Calculated properties

r2SCAN gives an O atom (bonded to 2 Ga and 1 Zn at 1.84 to 1.94 Å) in amorphous InGaZnO4 cooled from the melt at 270 K/ps (defect-free, quenched sample 6) (remark: such values missed their lab check; a learned potential made the glass) a C_Q(¹⁷O) of 5.52 MHz and an asymmetry parameter of the nuclear quadrupole interaction of 0.33. optB88-vdW//r2SCAN+rVV10 predicts that the reaction O-H* + MoO2Cl2 → O-MoO2Cl* + HCl at a full inhibitor layer of 1-octanethiol (bound by OctSH + OH* → C8H17S* + H2O; 4.5 per nm²) on amorphous Al2O3 with 7.2 OH per nm² (1.11 nm² cell) (remark: not checked against measurements; an unconfirmed saddle; one patch of a glass that a learned potential made; the slab has a lower form) has an apparent activation energy relative to the separated reactants of 1.35 eV and an activation barrier relative to the adsorbed state of 1.86 eV. r2SCAN predicts that a Zn atom (bonded to 4 O; 3.68 Å from the defect) at an O vacancy holding one H (charge +1; as H on metal; the missing O was bonded to 2 In and 2 Zn; nearest metals Zn at 2.0 Å, In at 2.2 Å, Zn at 2.2 Å, In at 2.3 Å and Ga at 3.7 Å) in amorphous multicomponent oxide with In, Ga and Zn cations in a mole ratio of 5:1:6 (remark: such values missed their lab check; a learned potential made the glass) has a zinc-67 quadrupolar coupling C_Q of -17.2 MHz and an asymmetry parameter of the nuclear quadrupole interaction of 0.87. r2SCAN+rVV10//rev-vdW-DF2 predicts that the dissociation of adsorbed SiClCH2CHCH2 into adsorbed CH2CHCH2 and SiCl on the Si-terminated CoSi2(111) surface (remark: the same calculation in rev-vdW-DF2 missed its lab check) has an activation barrier relative to the adsorbed reactant of 1.23 eV. r2SCAN predicts that the O-site N dopant in amorphous InGaZnO (In/Ga/Zn = 10/1/1) (at an O site originally bonded to In at 2.07 Å, In at 2.10 Å, In at 2.16 Å) (remark: a learned potential made the glass; not checked against measurements, and a related check on crystals missed; a single hole may be bound too weakly; one site in one model) has a donor ionization energy (+1/0) of 0.74 eV and a trap level E_t − E_v (+1/0) of 0.36 eV. LAK on r2SCAN geometries predicts that an In atom (bonded to 5 O; to 6 O without the defect; 2.50 Å from the defect) at an O vacancy (charge 0; the missing O was bonded to 3 In and 1 Ga; nearest metals Ga at 1.8 Å, In at 2.0 Å, In at 2.4 Å, In at 2.5 Å and Ga at 3.5 Å) in amorphous multicomponent oxide with In, Ga and Zn cations in a mole ratio of 2:1:2 (remark: such values missed their lab check, which had only other elements; a learned potential made the glass) has a QCC C_Q for In-115 of -183 MHz. PBE0-D3(BJ) gives gaseous [PbI2]2 a dipole moment μ of 3.52 D, a HOMO level of -7.08 eV, a theoretical frontier orbital energy gap of 4.68 eV, an E_ZPE of 6.0 kJ/mol, a S°_298 of 514 J/(mol K) and a wavenumber of the strongest IR-active mode in the harmonic approximation of 156 cm-1. RPBE on rescaled rev-vdW-DF2 geometries predicts that N absorbed interstitially just under the (110) surface of Mo (the most weakly bound atom of an adsorbed layer of 10.7 N atoms/nm² (6 per cell), with the others left on the surface, most stable site 2.15 to 4.3 Å deep) (remark: the same calculation in rev-vdW-DF2 missed its lab check on pure metals; a whole plane shifted sideways, so it may depend on the slab's size) has a ΔE vs. N(ads) of 0.65 eV. r2SCAN-D4//ωB97X-D3(BJ) predicts that electron attachment to an isolated V(OH)4 molecule with dissociation into neutral V(OH)3 and the OH⁻ anion (remark: not checked against measurements) has a thermochemical threshold at 0 K of 2.57 eV. LDA gives scandium-doped AlN, rocksalt phase, doping level 27.1% of cation sites (stress-free, one quasi-random Al35Sc13N48 cell) (remark: the same calculation in r2SCAN+rVV10 missed its lab check) an E − E_wz of 39.8 meV per formula unit. PBE0-D3(BJ)//ωB97X-D3(BJ) predicts that the product complex in the Co(SiH3)(CO)3 + CH3CHCH2 silylation channel of the gas-phase Co(CH2CHCH2)(CO)3 + SiH4 reaction (singlet) (remark: not checked against measurements) has an enthalpy relative to the separated reactants at 298 K of -74.0 kJ/mol. ωB97M-V//r2SCAN+rVV10 predicts that Si(nPr)(OMe)3 adsorbed on α-cristobalite SiO2(101) with 4.9 single silanols per nm² (coverage 0.61 per nm², intact) (remark: the same calculation in r2SCAN+rVV10 missed its lab check) has an E_ads (negative for stable adsorption) of -1.15 eV.